Calculations on a slab model of the orthorhombic Pca21 Hf0.5Zr0.5O2 (100) surface (free-standing, 6 cation layers) (polar axis c, Hf and Zr in alternate planes, 1×2 cell, bare, doped with 1 Y for Hf and 1 interstitial H per 51 Å² cell, dopants in the middle layers) with r2SCAN on r2SCAN+rVV10 geometries (remark: not checked against measurements; the doped film is only metastable) yield a solution energy, taking up bixbyite Y2O3 and H2O and giving off monoclinic HfO2 of 0.262 eV per Y.
Calculations on an isolated slab with 6 metal-atom layers built from bulk P42/nmc ZrO2 in the (101) orientation (3.6 × 3.6 × 5.2 Å indexing cell, bare, 1 Zr replaced by Y and 1 H in interstitial sites per 45 Å² cell, dopants in the top cation layer) with r2SCAN on r2SCAN+rVV10 geometries (remark: not checked against measurements) yield a solution energy, taking up bixbyite Y2O3 and H2O and giving off monoclinic ZrO2 of -1.753 eV per Y and an E_vac offset change vs. undoped film (dopant-side face − far face) of -1.27 eV.
With PBEsol on r2SCAN+rVV10 geometries, we obtain for an unsupported (0001) nanosheet of 7 cation layers taken from the wurtzite polymorph of GaN (P6_3mc) (2×2 supercell, 3 × (OH⁻ on the +P face, H⁺ on the −P face), 1 Y_Ga per 35 Å² cell in the outermost −P cation layer) (remark: not checked against measurements) a solution energy (taking up rock-salt YN and giving off wurtzite GaN) of 1.885 eV per Y.
With one-shot HSE06 on r2SCAN+rVV10 orbitals and geometries, we obtain for a slab model of the orthorhombic Pca21 HfO2 (010) surface (free-standing, 6 cation layers) (2×1 surface cell, polar axis c, bare, 2 Y on the Hf sublattice and 1 O vacancy per 53 Å² cell, defects in the middle layers) (remark: not checked against measurements; includes the doped film's leaving its phase) a dopant formation energy with bixbyite Y2O3 as source and monoclinic HfO2 as sink of -0.391 eV per Y.